Au$_2$Pt$_7$Sr$_3$ (C2/m, #12), indium-for-gold substitution, 1 in 6 by r²SCAN → lattice constant a 9.593 Å, lattice constant b 5.538 Å, lattice constant c 9.532 Å, mean distance from the doped site to its 6 nearest neighbours 2.778 Å, change in volume per atom 0.617 %
cubic Laves phase Co$_2$Ta, aluminum-for-cobalt substitution, 1 in 16 by r²SCAN → lattice constant a 6.773 Å, mean distance from the doped site to its 6 nearest neighbours 2.410 Å, change in volume per atom 0.825 %
ordered InP$_{0.4}$Sb$_{0.6}$, (010) film, about 9 Å thick (on the ordered crystal's own axes) by GGA-PBEsol → lattice constant a 3.928 Å, lattice constant b 21.63 Å, mean distance to the nearest neighbour 2.793 Å, height between the outermost atoms 5.978 Å
FeSr$_2$O$_3$F (I4mm, #107) by r²SCAN → lattice constant a 3.854 Å, lattice constant c 13.04 Å
Pd$_6$Y$_2$Sb$_3$ (P31m, #157), indium-for-antimony substitution, 1 in 9 by r²SCAN → lattice constant a 7.650 Å, lattice constant c 4.463 Å, mean distance from the doped site to its 5 nearest neighbours 2.621 Å, change in volume per atom -0.218 %
PdLa$_2$As$_2$ (P6$_3$/mmc, #194), nickel-for-palladium substitution, 1 in 6 by r²SCAN → lattice constant a 4.376 Å, lattice constant c 15.20 Å, mean distance from the doped site to its 3 nearest neighbours 2.411 Å, change in volume per atom -0.860 %
In$_3$Zn$_3$Zr$_2$ (Pmmm, #47), molybdenum-for-zirconium substitution, 1 in 8 by r²SCAN → lattice constant a 4.224 Å, lattice constant b 4.225 Å, lattice constant c 8.391 Å, mean distance from the doped site to its 12 nearest neighbours 2.934 Å, change in volume per atom -1.567 %
BiMgCs (P4/nmm, #129) by GGA-PBEsol → lattice constant a 4.998 Å, lattice constant c 8.976 Å, density 5.423 g/cm³, mean distance to the nearest neighbour 3.278 Å, shortest distance between two atoms 3.003 Å
Ir$_3$LuB$_2$ (P6/mmm, #191), scandium-for-lutetium substitution, 1 in 6 by r²SCAN → lattice constant a 5.420 Å, lattice constant c 3.093 Å, mean distance from the doped site to its 20 nearest neighbours 3.110 Å, change in volume per atom -0.372 %
Nb2Rh2InSb (I-42d) by r²SCAN → lattice constant a 6.162 Å, lattice constant c 12.35 Å
YPdGe2 (Cmcm) by r²SCAN → lattice constant a 4.027 Å, lattice constant b 18.05 Å, lattice constant c 4.264 Å, density 7.297 g/cm³, mean distance to the nearest neighbour 2.635 Å, shortest distance between two atoms 2.415 Å
Ga2S2Te (I41md), V substituting for Ga, 1 in 12 by GGA-PBEsol → lattice constant a 7.076 Å, lattice constant c 10.11 Å, mean distance from the doped site to its 4 nearest neighbours 2.358 Å, change in volume per atom 0.312 %
Al$_2$Ga$_2$Mg (I4/mmm, #139) by r²SCAN → lattice constant a 4.105 Å, lattice constant c 11.03 Å, density 3.890 g/cm³, mean distance to the nearest neighbour 2.616 Å, shortest distance between two atoms 2.392 Å
Al$_8$Fe$_4$Zr (C2/m, #12) by r²SCAN → lattice constant a 9.924 Å, lattice constant b 8.601 Å, lattice constant c 4.952 Å
VMgSiO$_5$ (Cc, #9) by r²SCAN → lattice constant a 6.036 Å, lattice constant b 8.450 Å, lattice constant c 7.021 Å
SrSnO3 (Imma), Ce substituting for Sr, 25% Ce by GGA-PBEsol → lattice constant a 5.768 Å, lattice constant b 8.135 Å, lattice constant c 5.805 Å, change in volume per atom 2.919 %
In$_4$RhCa (Pmma, #51), tin-for-indium substitution (next to 2 Ca, 8 In and 2 Rh), 1 in 16 by r²SCAN → lattice constant a 8.667 Å, lattice constant b 4.299 Å, lattice constant c 7.432 Å, mean distance from the doped site to its 12 nearest neighbours 3.157 Å, change in volume per atom 0.216 %
Ga$_4$RhIr$_2$ (I4/mmm, #139), ruthenium-for-rhodium substitution, 1 in 4 by r²SCAN → lattice constant a 6.024 Å, lattice constant c 5.848 Å, mean distance from the doped site to its 8 nearest neighbours 2.563 Å, change in volume per atom -0.122 %
ordered MoVSe$_{3.5}$Te$_{0.5}$ (Cm, #8), chromium-for-vanadium substitution (next to 4 Se and 2 Te), 1 in 4 by rVV10 → lattice constant a 26.96 Å, lattice constant b 3.380 Å, lattice constant c 5.860 Å, mean distance from the doped site to its 6 nearest neighbours 2.556 Å, change in volume per atom -0.776 %
ordered Mg$_{0.2}$Cd$_{0.2}$Hg$_{0.6}$S (R3m, #160) by r²SCAN → lattice constant a 4.153 Å, lattice constant c 50.63 Å
PdCa$_3$Ba (Pm$\bar{3}$m, #221) by r²SCAN → lattice constant a 5.795 Å
MgNaSb (P4/nmm, #129), calcium-for-magnesium substitution, 1 in 16 by r²SCAN → lattice constant a 4.673 Å, lattice constant c 7.652 Å, mean distance from the doped site to its 12 nearest neighbours 3.351 Å, change in volume per atom 1.582 %
Ga$_4$In$_3$P$_6$As (Cm, #8) by r²SCAN → lattice constant a 17.54 Å, lattice constant b 4.005 Å, lattice constant c 9.839 Å
Sn$_4$Zn$_2$Sr$_3$ (C2/m, #12) by GGA-PBEsol → lattice constant a 11.96 Å, lattice constant b 4.658 Å, lattice constant c 9.028 Å